Task: estimate the r²SCAN result for Sc4Pd2AgGa (R-3m).
Answer: a-axis lattice constant 4.719 angstrom and lattice constant c 23.24 angstrom

Q: What does PBEsol give for Sc2CoSiGe (C2/m)?
A: The lowest Γ-point phonon frequency excluding acoustic modes (imaginary reported as negative) is 116.5 cm^-1.

Task: estimate the r²SCAN result for V2FeGa (Ama2).
Answer: lowest Γ-point phonon frequency excluding acoustic modes (imaginary reported as negative) 140.9 cm^-1

Task: estimate the PET-MAD-S 1.6+D3(BJ) (machine-learned potential) result for CN (Pnnm).
Answer: V/N 6.1 Å3/atom

Task: estimate the HSE06 result for barium on the radium site in Ra2MgSb2 (Ibam) (1/12 substitution).
Answer: calculated largest eigenvalue gap in the neighborhood of the Fermi level 1.294 eV and calculated E_LUMO − E_HOMO 1.294 eV

Task: estimate the BEEF-vdW result for zinc on the platinum site in L10 NiPt (1/16 substitution).
Answer: electronic DOS in a window of about ±0.4 eV centered on the Fermi energy 1.392 states/eV per atom, electron spin polarization in an energy window around EF -37.30 %, total spin magnetic moment of the cell 15.22 Bohr magnetons and largest on-site spin moment 0.677 Bohr magnetons

Q: What does PBEsol give for Nb5Ni (010) (Cmmm) (13.2 Å thick)?
A: The electronic DOS in a window of about ±0.2 eV centered on the Fermi energy is 1.184 states/eV per atom.

Q: What does vdW-DF-cx give for CdZnSSe (010) (Pm) (6.0 Å thick)?
A: The electron affinity (EA) is 3.60 eV.

Task: estimate the HSE06 result for a neutral Zr vacancy (13-fold site) in Zr6MnSn2 (P-62m) (27-atom cell, from the pure elements) (remark: doubtful: it includes the strain energy of another functional's geometry).
Answer: E_form 2.54 eV

Q: What does MS2 give for a neutral tin-on-germanium antisite defect in GeSi3C3Sn (Pm) (simulation box of 32 atoms)?
A: The electronic DOS in a window of about ±0.4 eV centered on the Fermi energy is 0.106 states/eV per atom.

Task: estimate the vdW-DF-cx result for a (100)-oriented film of Ir8Rh (film thickness ~8 Å, {110}-oriented with respect to the parent cubic axes, Co in place of the outermost Ir).
Answer: electronic DOS in a window of about ±0.2 eV centered on the Fermi energy 1.250 states/eV per atom, electron spin polarization in an energy window around EF -12.01 % and largest on-site spin moment 1.883 Bohr magnetons

Q: What does PET-MAD-S 1.6 (machine-learned potential) give for Hf4InC2As (11-20) (P-6m2) (8.3 Å thick)?
A: The surface energy σ is 2.31 J/m2.

Q: What does r²SCAN give for I substituting for Te (site 1 of 2) in Cd3Hg3S4Te2 (P3m1) (1 in 6)?
A: The a-axis lattice constant is 4.337 angstrom, the lattice constant c is 21.42 angstrom, the ⟨d⟩ from the doped site to its 4 NNs is 3.124 angstrom and the per-atom volume change ΔV/V0 is 1.271 %.

Task: estimate the PET-MAD-S 1.6 (machine-learned potential) result for arsenic on the silicon site in SnGe5Si2 (Amm2) (1/8 substitution).
Answer: substitution energy 0.15 eV

Q: What does HSE06 give for a neutral oxygen vacancy defect in K2NaCoN6O12 (Fm-3) (44-site supercell, all Δμ = 0 relative to the elemental phases)?
A: The E_form is 2.10 eV.

Q: What does WC give for Ba4LaO5 (100) (I4) (17.1 Å thick)?
A: The electronic DOS in a window of about ±0.2 eV centered on the Fermi energy is 0.254 states/eV per atom.

Task: estimate the r²SCAN result for TiPtAu (P4/nmm).
Answer: a-axis lattice constant 3.372 angstrom, lattice constant c 8.538 angstrom, crystallographic density Dx 15.05 g/cm³, average nearest-neighbor distance ⟨dNN⟩ 2.695 angstrom and min. internuclear distance 2.673 angstrom

Task: estimate the PBEsol+D3(BJ) result for rhombohedral KO3I (R3m) (remark: doubtful: it includes the strain energy of another functional's geometry).
Answer: formation energy -0.97 eV per atom
Experimentally, KO3I (P1) has a formation enthalpy of -501.4 kJ/mol (298 K).

Task: estimate the rev-vdW-DF2 result for Bi substituting for P in black P (Cmce) (1 in 24).
Answer: substitution energy 0.63 eV

Q: What does TM give for Ca4PdN2 (Cmcm) (remark: doubtful)?
A: The calculated largest eigenvalue gap in the neighborhood of the Fermi level is 0.498 eV and the calculated E_LUMO − E_HOMO is 0.498 eV.

Task: estimate the r²SCAN result for Ir3RhIn4 (100) (I4/mmm) (6.9 Å thick).
Answer: average nearest-neighbor distance ⟨dNN⟩ 2.728 angstrom, extent of the slab's atomic coordinates along the surface normal 4.939 angstrom and min. internuclear distance 2.654 angstrom

Task: estimate the HSE06 result for antimony on the indium site in wolframite-type indium orthovanadate (P2/c) (1/4 substitution).
Answer: a-axis lattice constant 4.755 angstrom, b-axis length 5.685 angstrom, lattice constant c 4.951 angstrom, ⟨d⟩ from the doped site to its 6 NNs 2.289 angstrom and per-atom volume change ΔV/V0 2.217 %

Task: estimate the r²SCAN result for Co substituting for Ni in IrNi2Sb6 (P-31m) (1 in 6).
Answer: a-axis lattice constant 6.659 angstrom, lattice constant c 5.053 angstrom, ⟨d⟩ from the doped site to its 6 NNs 2.497 angstrom and per-atom volume change ΔV/V0 -0.108 %

Task: estimate the r²SCAN result for RuCo2Cu4Au2 (Immm).
Answer: formation energy 0.20 eV per atom